DFT results

According to spin-polarised G0W0 from r2SCAN+U, FeRuO4 (space group I41md) (start: r²SCAN+U) has a r²SCAN+U-based G₀W₀ offset of the lowest unoccupied d level above the conduction band edge of 0.00 eV.